Computed values

According to r2SCAN meta-GGA, the fcc Al Σ3(111)[1-10] symmetric tilt GB (coherent twin) with F solute (substitutional solute on the Al site, 2.89 atoms nm⁻²) (remark: the solute's site lies off the boundary plane) has a nearest-neighbor F-Al distance (shortest) of 1.94 Å and a change in grain boundary normal expansion with respect to the clean boundary of 0.10 Å.
According to r2SCAN meta-GGA, interstitial F in Ta2AlC (P63/mmc) (most stable site, F next to 3 Al and 2 Ta) has a shortest F-Al interatomic distance of 2.14 Å, a shortest F-Ta interatomic distance of 2.27 Å and a distance from F to the nearest ideal Al lattice site of 1.78 Å.